Calculated properties

Within ωB97M-V/SMD//B3LYP-D4, the second transition state in the aqueous cleavage of the Si-Sb bond of SiH2(OH)-SbH2 (a cluster model of antimony-doped silicon) by HF (3 further explicit waters, etchant at 1 mol/L, associative path; at this point: Si-Sb breaks) is found to have a Wiberg bond index of the Si–Sb bond to the leaving group of 0.12, an IAO net charge q(Si) of the central atom of 1.42 e and a leaving-antimony IAO charge of -0.56 e.

the first intermediate in the aqueous cleavage of the Si-Sb bond of SiH2(OH)-SbH2 (a cluster model of antimony-doped silicon) by F⁻ (3 further explicit waters, etchant at 1 mol/L, associative path; at this point: adduct) was studied in ωB97M-V/SMD//B3LYP-D4, where its Wiberg bond index of the Si–Sb bond to the leaving group equals 0.41, its IAO net charge q(Si) of the central atom equals 1.28 e, its leaving-antimony IAO charge equals -0.40 e and its Wiberg bond order of the new Si–F bond equals 0.50.

SiH2(OH)-SbH2 in water (before the bond indicated by the dash is attacked) was studied in ωB97M-V/SMD//B3LYP-D4, where its Wiberg bond index of the Si–Sb bond to the leaving group equals 0.99, its IAO net charge q(Si) of the central atom equals 0.86 e, its leaving-antimony IAO charge equals 0.19 e, its E(HOMO) equals -8.729 eV and its LUMO eigenvalue (state may have diffuse character) equals 1.001 eV.